Computed values

| Compound | Space group | Functional | Frequency of the lowest Γ-point optical mode (negative values denote imaginary frequencies) [cm-1] |
|---|---|---|---|
| Hf3Sb2 | R-3m | DFT (PBEsol) | 38.63 |
| N$_3$Sc$_4$ | Pm$\bar{3}$m | PET-MAD-S 1.6 (machine-learned potential) | 252.9 |